Simulation summary

## In3HfSc12 (P4/mmm)
r2SCAN results
occupation n_5p per In atom: 2.9
indium 5p band centre (filled states only, Fermi level at zero): -1.90 eV

## C15H15F2NO3 (P-1)
r2SCAN+rVV10 results
occupation n_2p per N atom: 3.2
band center ε_2p − E_VBM of occupied N states: -5.61 eV
occupation n_2p per F atom: 5.2
band center ε_2p − E_VBM of occupied F states: -6.26 eV

## KTlSiTe2S (C2/m)
r2SCAN+rVV10 results
occupation n_3p per K atom: 6.0
band center ε_3p − E_VBM of occupied K states: -13.97 eV
occupation n_6s per Tl atom: 1.9
band center ε_6s − E_VBM of occupied Tl states: -4.61 eV
occupation n_6p per Tl atom: 1.1
occupation n_3p per Si atom: 2.3

## double perovskite ScBa2SbO6
r2SCAN results
occupation n_5p per Ba atom: 5.9
band center ε_5p − E_VBM of occupied Ba states: -10.25 eV
occupation n_3d per Sc atom: 1.3
band center ε_3d − E_VBM of occupied Sc states: -2.51 eV
occupation n_5s per Sb atom: 0.7
band center ε_5s − E_VBM of occupied Sb states: -7.52 eV

## C10H8N6Se2Zn (C2/c)
r2SCAN+rVV10 results
occupation n_3d per Zn atom: 9.9
band center ε_3d − E_VBM of occupied Zn states: -5.53 eV
occupation n_2p per C atom: 2.6
band center ε_2p − E_VBM of occupied C states: -5.17 eV
occupation n_2p per N atom: 3.3
band center ε_2p − E_VBM of occupied N states: -4.28 eV

## VNaRbI6 (P312)
r2SCAN+U+rVV10 results
occupation n_4p per Rb atom: 6.0
band center ε_4p − E_VBM of occupied Rb states: -9.98 eV
occupation n_3d per V atom: 3.5
band center ε_3d − E_VBM of occupied V states: -2.10 eV
occupation n_5p per I atom: 5.4
band center ε_5p − E_VBM of occupied I states: -1.32 eV

## InGdI6 (C2)
r2SCAN+rVV10 results
occupation n_5p per I atom: 5.2
band center ε_5p − E_VBM of occupied I states: -1.41 eV

## RhPt3Ba2O12 (R-3m)
r2SCAN results
occupation n_2p per O atom: 4.9
oxygen 2p band centre (filled states only, Fermi level at zero): -3.32 eV

## Ta2ZrC3 (Immm)
r2SCAN results
occupation n_4d per Zr atom: 2.9
occupation n_5d per Ta atom: 3.6
occupation n_2p per C atom: 3.4
carbon 2p band centre (filled states only, Fermi level at zero): -4.36 eV

## C12H8Br2N2O2Os (Pc)
r2SCAN+rVV10 results
occupation n_2p per N atom: 3.4
band center ε_2p − E_VBM of occupied N states: -5.57 eV
occupation n_1s per H atom: 0.7
band center ε_1s − E_VBM of occupied H states: -6.33 eV
occupation n_5d per Os atom: 6.5
band center ε_5d − E_VBM of occupied Os states: -2.89 eV

## NpTlRb2F8 (I-4m2)
r2SCAN+U results
occupation n_4p per Rb atom: 6.0
band center ε_4p − E_VBM of occupied Rb states: -7.94 eV
occupation n_6s per Tl atom: 1.9
band center ε_6s − E_VBM of occupied Tl states: -1.69 eV
occupation n_6p per Tl atom: 0.4
band center ε_6p − E_VBM of occupied Tl states: -3.13 eV

## Ga2ZnFe5 (I4/mmm)
r2SCAN results
occupation n_3d per Fe atom: 6.8
iron 3d band centre (filled states only, Fermi level at zero): -2.74 eV
occupation n_3d per Zn atom: 9.9
zinc 3d band centre (filled states only, Fermi level at zero): -7.95 eV
occupation n_4s per Ga atom: 1.4
gallium 4s band centre (filled states only, Fermi level at zero): -7.54 eV